## calcium subnitride (Ca₂N) (R3̄m)
r2SCAN+rVV10 results
rms displacement at 298 K (Ca, c): 0.107 Å
rms displacement at 298 K (Ca, perpendicular to c): 0.097 Å
rms displacement at 298 K (N, c): 0.116 Å
rms displacement at 298 K (N, perpendicular to c): 0.094 Å

## Nb₂Cs₃Cl₉ (P6₃/mmc)
r2SCAN+rVV10 results
rms displacement at 298 K (Cs, c): 0.141 Å
rms displacement at 298 K (Cs, perpendicular to c): 0.159 Å
rms displacement at 298 K (Nb, c): 0.110 Å
rms displacement at 298 K (Nb, perpendicular to c): 0.117 Å
rms displacement at 298 K (Cl, c): 0.136 Å
rms displacement at 298 K (Cl, perpendicular to c): 0.150 Å

## NiNa₃H₅ (Cmcm)
r2SCAN results
rms displacement at 298 K (Na, a): 0.148 Å
rms displacement at 298 K (Na, b): 0.148 Å
rms displacement at 298 K (Na, c): 0.137 Å
rms displacement at 298 K (Ni, a): 0.111 Å
rms displacement at 298 K (Ni, b): 0.102 Å
rms displacement at 298 K (Ni, c): 0.094 Å

## CdAlIO6 (P-31c)
r2SCAN results
rms displacement at 298 K (O, c): 0.083 Å
rms displacement at 298 K (O, perpendicular to c): 0.075 Å

## SnSiO₃ (P2/c)
r2SCAN results
rms displacement at 298 K (Sn, a): 0.106 Å
rms displacement at 298 K (Sn, b): 0.108 Å
rms displacement at 298 K (Sn, c): 0.100 Å
rms displacement at 298 K (Si, a): 0.082 Å
rms displacement at 298 K (Si, b): 0.076 Å
rms displacement at 298 K (Si, c): 0.081 Å

## Na3LiP2O7 (C2221)
r2SCAN results
rms displacement at 298 K (Na, a): 0.113 Å
rms displacement at 298 K (Na, b): 0.165 Å
rms displacement at 298 K (Na, c): 0.140 Å
rms displacement at 298 K (Li, a): 0.125 Å
rms displacement at 298 K (Li, b): 0.109 Å
rms displacement at 298 K (Li, c): 0.112 Å

## La₂Br₅ (P2₁/m)
r2SCAN+rVV10 results
rms displacement at 298 K (La, a): 0.117 Å
rms displacement at 298 K (La, b): 0.096 Å
rms displacement at 298 K (La, c): 0.110 Å
rms displacement at 298 K (Br, a): 0.120 Å
rms displacement at 298 K (Br, b): 0.122 Å
rms displacement at 298 K (Br, c): 0.123 Å

## MgGeTeO₆ (P3̄1c)
r2SCAN results
rms displacement at 298 K (O, c): 0.073 Å
rms displacement at 298 K (O, perpendicular to c): 0.069 Å

## Ag2Sc2TiS6 (P-31m)
r2SCAN results
rms displacement at 298 K (Ag, c): 0.110 Å
rms displacement at 298 K (Ag, perpendicular to c): 0.215 Å
rms displacement at 298 K (Sc, c): 0.099 Å
rms displacement at 298 K (Sc, perpendicular to c): 0.089 Å
rms displacement at 298 K (Ti, c): 0.118 Å
rms displacement at 298 K (Ti, perpendicular to c): 0.098 Å

## CdCu₂GeTe₂Se₂ (C2)
r2SCAN+rVV10 results
rms displacement at 298 K (Cu, a): 0.142 Å
rms displacement at 298 K (Cu, b): 0.136 Å
rms displacement at 298 K (Cu, c): 0.134 Å
rms displacement at 298 K (Cd, a): 0.140 Å
rms displacement at 298 K (Cd, b): 0.132 Å
rms displacement at 298 K (Cd, c): 0.133 Å

## Ba2ZnSb2 (Cmc21)
r2SCAN+rVV10 results
rms displacement at 298 K (Ba, a): 0.109 Å
rms displacement at 298 K (Ba, b): 0.120 Å
rms displacement at 298 K (Ba, c): 0.129 Å
rms displacement at 298 K (Zn, a): 0.111 Å
rms displacement at 298 K (Zn, b): 0.138 Å
rms displacement at 298 K (Zn, c): 0.161 Å

## Ag3VSe3S (R3m)
r2SCAN+rVV10 results
rms displacement at 298 K (Ag, c): 0.197 Å
rms displacement at 298 K (Ag, perpendicular to c): 0.200 Å
rms displacement at 298 K (V, c): 0.122 Å
rms displacement at 298 K (V, perpendicular to c): 0.125 Å
rms displacement at 298 K (Se, c): 0.166 Å
rms displacement at 298 K (Se, perpendicular to c): 0.161 Å